DFT results

CCSD(T)//ωB97X-D3(BJ) predicts that the electron-attachment-induced cleavage of vapor-phase CHFCl into neutral CHF and the atomic chlorine anion (remark: not checked against measurements) has a minimum energy thermochemically required for the reaction at 0 K of -0.17 eV.

RPBE predicts that Zn migration by the vacancy mechanism in W (Im-3m) (path: the lowest for long-range travel, on W's site, paired with a vacancy of W) (remark: the same calculation in PBEsol missed its lab check) has an activation volume for migration (positive when the barrier increases with pressure) of 1.1 Å3, a rate of change of the diffusion barrier with equibiaxial tensile strain in the (110) plane, lowest value over orientations of -75 meV/%, a dE_m/dε for in-plane biaxial strain, (110) plane (ε > 0 in tension, max. over orientations) of 34 meV/%, a min. dE_m/dε over orientations (uniaxial stress ∥ [100], tensile ε > 0) of -11 meV/% and a max. dE_m/dε over orientations (uniaxial stress ∥ [100], tensile ε > 0) of -5 meV/%.

ωB97M-V//ωB97X-D3(BJ) gives the gas-phase dissociative electron attachment e⁻ + MoCp2(OMe)2 → MoCp(OMe)2⁻ + Cp (remark: not checked against measurements) a minimum energy thermochemically required for the reaction at 0 K of 1.49 eV.

r2SCAN+rVV10 predicts that polar orthorhombic (Pca21) ZrO2 with Sc on 12.5% of the cation sites and compensating vacancies on 3.12% of the O sites (stress-free, one quasi-random Zr28Sc4O62 cell, single domain, axis 1 the long one and 3 along the polarization as counted from fluorite) (remark: not checked against measurements; the polar phase is strongly distorted) has a stiffness matrix element C44 of 60 GPa, a stiffness matrix element C55 of 56 GPa and a stiffness matrix element C66 of 82 GPa.